Calculated properties

At the r²SCAN level, monoclinic LiMgN4ScW in #7 shows an incompressibility of 114 GPa. According to GGA-PBEsol, YBO3 in R-3c has a ΔHf of -3.15 eV atom⁻¹.